mBEEF run on tetragonal RuCo8S8 (I4/mmm) finished: density of electronic states g(E) within roughly 0.4 eV on either side of the Fermi level = 0.485 states/eV per atom
hybrid DFT (HSE06) run on monoclinic YHf2Ni9 (C2/m), neutral Hf on the Ni site (Hf_Ni) (site 3 of 3), supercell of 36 atoms finished: density of electronic states g(E) within roughly 0.4 eV on either side of the Fermi level = 0.472 states/eV per atom
r²SCAN+SOC run on triclinic TaW (P-1), Mo at the Ta position (Mo_Ta) (site 3 of 4), sublattice concentration 1/16 finished: density of electronic states g(E) within roughly 0.4 eV on either side of the Fermi level = 0.654 states/eV per atom
DFT-PBEsol run on orthorhombic Mg3Au2Zn2 (Cmmm) (remark: doubtful) finished: density of electronic states g(E) within roughly 0.4 eV on either side of the Fermi level = 0.267 states/eV per atom
AM05 run on trigonal Sc3NiGa2Al3 (P31m), Cu at the Ga position (Cu_Ga), sublattice concentration 1/6 finished: density of electronic states g(E) within roughly 0.4 eV on either side of the Fermi level = 0.405 states/eV per atom
DFT (r2SCAN) run on trigonal In2GaTe3 (P-3m1), neutral In self-interstitial (In_i), supercell of 24 atoms finished: density of electronic states g(E) within roughly 0.4 eV on either side of the Fermi level = 0.403 states/eV per atom
hybrid DFT (HSE06) run on hexagonal TiS (P6_3/mmc), Se at the S position (Se_S), 12.5% Se-doped finished: density of electronic states g(E) within roughly 0.4 eV on either side of the Fermi level = 0.384 states/eV per atom
DFT-PBEsol run on theta-MnN (I4/mmm), Cu at the Mn position (Cu_Mn), sublattice concentration 1/16 finished: density of electronic states g(E) within roughly 0.4 eV on either side of the Fermi level = 0.518 states/eV per atom, spin polarization near EF = 5.82 %, net magnetic moment of the simulation cell (spin only) = 4.11 Bohr magnetons, highest spin moment of any atom = 2.786 Bohr magnetons